compound & case & theory & remark & energy change on moving the defect from bulk silicon to its segregation site (negative if trapped) [eV] \\
\hline
diffusion of the pair of substitutional As and a vacancy on Si sites along the Σ13 (510)[001] symmetric tilt grain boundary in diamond-cubic Si & q = 0 & HSE06 & not checked against measurements & -1.43 \\